Computed values

Calculations on O vacancy with 2 added F atoms near the amorphous La₂O₃/amorphous SiO₂ interface (0.5 Å into the amorphous La2O3 from interface 1) with HSE (remark: one site in one model; not checked against measurements) yield an E_bind (>0 if bound) with respect to 2 separate F_i at 4.8 Å inside a-SiO₂, E_F at the a-La₂O₃ mid-gap of 5.23 eV and a binding energy (positive if bound) relative to 2 separate atoms of interstitial F 4.8 Å into the amorphous SiO₂, Fermi level at the CBM of amorphous La₂O₃ of 2.72 eV.
With r²SCAN, we obtain for the fcc Cu Σ13 (320)[001] symmetric tilt grain boundary containing Y (one solute atom per 0.69 nm²) (remark: only its sign was checked against measurements) a free-surface minus interface segregation energy per solute atom (Rice-Wang, negative = embrittling), with the most stable site on either fracture surface of -0.41 eV and a segregation-induced change in ideal work of fracture per unit area, solute at its most stable site on either fracture surface of -0.09 J/m^2.
With G0W0@ωB97X-D3(BJ)//ωB97X-D3(BJ), we obtain for gaseous AlMe(OiPr) (name: isopropoxo(methyl)aluminium) (remark: not checked against measurements) an E_B of occupied level 13 (numbered from the HOMO, degenerate levels grouped) of 16.7 eV, an E_B of occupied level 14 (numbered from the HOMO, degenerate levels grouped) of 19.3 eV, an E_B of occupied level 15 (numbered from the HOMO, degenerate levels grouped) of 21.9 eV, an E_B of occupied level 16 (numbered from the HOMO, degenerate levels grouped) of 22.4 eV, an E_B of occupied level 17 (numbered from the HOMO, degenerate levels grouped) of 24.4 eV and an E_B of occupied level 18 (numbered from the HOMO, degenerate levels grouped) of 30.1 eV.
Calculations on a Zn atom (bonded to 4 O; 3.77 Å from the defect) at two interstitial H from a split H2 (charge 0; as one H on metal and a hydroxyl; the metals nearest to either H are Zn at 1.6 Å, Zn at 2.4 Å, Zn at 2.4 Å, Zn at 2.5 Å and In at 2.6 Å) in a-In-Zn-O (cation ratio In:Zn = 1:2) with LAK on r2SCAN geometries (remark: such values missed their lab check; a learned potential made the glass) yield a ⁶⁷Zn quadrupolar coupling constant C_Q of 16.5 MHz.
With DD-RSH-CAM, we obtain for Au on Al's site in GaAl7N8 (space group Cm) (an ordered alloy, on the 2a site with 4 N neighbours at a mean 1.90 Å) (remark: spin-orbit coupling matters here, and is left out; less sure for a partly filled d or f shell) an ε(+/0) − E_v of 1.64 eV, an E_c − ε(+/0) of 4.35 eV, an ε(0/-) − E_v of 2.42 eV, an E_c − ε(0/-) of 3.57 eV, an ε(-/2-) − E_v of 3.21 eV and an E_c − ε(-/2-) of 2.78 eV.
Calculations on the band of the antisymmetric C-H stretch of CH3 bonded to N (the higher in wavenumber of 2 such; 4 modes per cell) at the reacting site after the step O-SiMe3* + SiH(NMe2)3 → O-SiH(NMe2)2* + SiMe3(NMe2) (earlier: SiMe3(NMe2) binds at O-H and loses NMe2 as HNMe2) on (101)-oriented alpha-cristobalite SiO₂ with 4.9 Q3 Si-OH surface sites per nm² (1.6 nm² cell) with rev-vdW-DF2 (remark: such values missed their lab check in r2SCAN+rVV10; the product may have lower forms) yield an intensity-weighted harmonic frequency ΣI_iω_i/ΣI_i of 3020 cm⁻¹.
With ωB97M-V/C-PCM//B3LYP-D4, we obtain for Mo–O bond cleavage in MoO₂(OH)-OMoO₂OH (a cluster model of MoO₃) by aqueous NH₂OH attacking through its O atom (3 further explicit waters, etchant at 1 mol/L, a path on which the metal first binds the new group) (remark: this method missed its lab check; the metal has fewer neighbors than in many solids, so may react far more easily than its film; the metal may hold too few waters; ωB97M-V's barriers on metals are below measured ones; forms with a further bridge, which can be much lower, were left out) a Gibbs energy of activation at 25 °C taken as the largest increase from the reactants or any preceding minimum of 41.5 kJ mol⁻¹ and a lg(k/s⁻¹) per bond from Eyring theory at 25 °C and c(etchant) = 1 mol/L of 5.5.
Calculations on the reaction HF(g) → F(surface) + 1/2 H2(g) on F/O/W(110) (3.5 F nm⁻² adsorbed after ½ ML O in threefold hollows with 2×1 order) (1.13 nm² cell) with r2SCAN+rVV10 (remark: this method missed its lab check) yield a mean reaction energy between zero coverage and this coverage of -1.27 eV.
With r2SCAN with half a core hole, we obtain for an O atom (neighbours Ga at 1.82 Å (which has 4 O), In at 2.05 Å (5 O), In at 2.15 Å (6 O); 1.91 Å from the defect) at an O vacancy (charge +2; the missing O was bonded to 2 In, 1 Ga and 1 Zn; nearest metals In at 2.3 Å, In at 2.6 Å, Zn at 2.7 Å, Ga at 2.7 Å and In at 3.4 Å) in amorphous phase of In-Ga-Zn-O with 2:3:1 cation stoichiometry (remark: such values missed their lab check; a learned potential made the glass) an O K-edge absorption onset shift relative to the same atom without the defect of 0.45 eV and an E_centroid(with defect) − E_centroid(without defect) for the same atom's O K-edge absorption of 0.16 eV.
Calculations on the surface reaction CH₃CH₂OH_ads → CH₃CH₂O_ads + H_ads on Ir(111) with 7.8 × 10¹⁴ cm⁻² of preadsorbed CO (1.03 nm² cell) with RPBE//rev-vdW-DF2 (remark: the layer rearranges into a higher form than its reference, and a lower one may exist; any barrier to entering the layer is left out) yield a transition-state energy referenced to the vapor-phase reactant of 1.60 eV.
With rev-vdW-DF2, we obtain for CH₃ on O-precovered Mo(110) (8.0 O/nm²) (1.12 nm² cell) (remark: this method missed its lab check on clean surfaces) a chemisorption or physisorption energy (negative if bound) of -2.28 eV and an adsorption energy difference from the bare surface (positive if weaker) of 0.40 eV.
Calculations on the F-vacancy pair (F_{O}–V_{O}) in A-type La₂O₃ (charge -3, spin 1, on the O site with 6 La at a mean 2.73 Å and the O site with 4 La at a mean 2.39 Å, about C1 symmetry, nucleus: O with 4 La at 2.30 to 2.46 Å, 2.43 Å from the atom with the most spin) with DD-PBE0 on HSE06 geometries (remark: the ground state is unsure) yield an isotropic hyperfine parameter a for ¹⁷O of -1.51 MHz, a ¹⁷O anisotropic HFCC A_aniso (A∥ = A_iso + 2A_aniso) of 1.47 MHz, a ¹⁷O quadrupole coupling constant of -1.22 MHz and a spin-up minus spin-down electron count in the atom's Voronoi cell of 0.118 electrons.
With optB88-vdW//rev-vdW-DF2, we obtain for the reaction MoH2Cp2* → MoHCp2* + H* on Si-terminated tetragonal MoSi2(112) precovered with 4.8 CH3 per nm² (1.65 nm² cell) (remark: the same calculation in rev-vdW-DF2 missed its lab check on clean surfaces' barriers; the surface itself rearranges; the layer rearranges into a higher form than its reference, and a lower one may exist) an activation energy (E_a) relative to the adsorbed reactant state of 0.99 eV and a transition-state energy referenced to the vapor-phase reactant of 0.37 eV.
With binary-encounter-Bethe (BEB) theory on G0W0 levels//ωB97X-D3(BJ), we obtain for gaseous Ni(EtCp)F (name: (ethylcyclopentadienyl)fluoronickel) (remark: not checked against measurements) a peak value of the total electron ionisation cross-section Q_ion of 20.7 Å² and an electron energy at which the ionization cross section peaks of 88 eV.
With HSE06 ΔSCF on r2SCAN+rVV10 geometries, we obtain for an N atom (in a molecule with no bond to the surface; bonded to 2 H and N; accepting an H bond from O; one of 2 alike) of intact adsorbed N2H4 on (2×1)-reconstructed Si(100) surface with one Si–OH and one Si–H per dimer, all Si–OH on the same side of the row (coverage 0.85 per nm²) (remark: not checked against measurements; the surface is metastable, as it has a lower form) a N 1s BE shift (reference: N attached to N and 2 H in N₂H₄ vapor) of -0.34 eV.
With r2SCAN+rVV10, we obtain for the reaction Al-O + HCl → Al-Cl + H-O of one molecule with one Al-O bond in amorphous Zr2Al2O7 (mean over 3 typical bonds) (remark: this method missed its lab check on reaction energies; a learned potential made the glass; the search is unsure in glasses with a metal; many such bonds gave no path; at some sites the attacked bond doesn't fully break; at some sites it includes a lasting rearrangement of the glass) a product-state energy with the free molecule plus empty glass as the zero of energy (negative = more stable) of 1.76 eV.